First-principles data

| formula | symmetry | case | functional | remark | result | expt. |
|---|---|---|---|---|---|---|
| GaN4 | C2/m | - | DFT (r2SCAN) | doubtful | formation energy per atom 0.57 eV atom⁻¹ | - |
| MnAl (manganese aluminum) | Pm-3m | ε_biax = +2.4% in the (001) plane | MS1 | - | density of electronic states g(E) within roughly 0.2 eV on either side of the Fermi level 0.579 states/eV per atom; mean Fermi speed 4.197 10⁵ m/s; spin polarization near EF -9.91 %; largest local magnetic moment (spin contribution) 2.586 μ_B; strain energy per atom 8.832 meV per atom; average in-plane normal stress (+ tensile, − compressive) -4.549 GPa | unstrained MnAl (τ, P4/mmm): ordered moment = 1.94 μB (for Mn) |
| HfCuPb | Pnma | - | DFT (r2SCAN) | - | maximum first-shell bond length around hafnium 3.383 Å | - |
| Mg2ZnBN3 | P6_3/mmc | - | DFT (r2SCAN) | - | calculated band gap Eg 1.27 eV | - |
| TiTaCu5Pt | Pmm2 | - | EAM (force field) | - | bulk modulus 122 GPa | - |
| Zr6PdGa | Pm-3 | - | MACE-MPA-0 (machine-learned potential) | without LO-TO splitting | highest Γ-point phonon frequency 162 cm⁻¹ | - |
| ordered AlP0.5As0.5 | R3m | ε_biax = -1.6% in the (10-10) plane | PET-OMAD-S (machine-learned potential) | - | strain energy per atom 5.216 meV per atom; average in-plane normal stress (+ tensile, − compressive) -2.396 GPa | - |
| CFN | I4mm | - | SevenNet-0+D3(BJ) (machine-learned potential) | - | mean atomic volume 15.5 Å3/atom | - |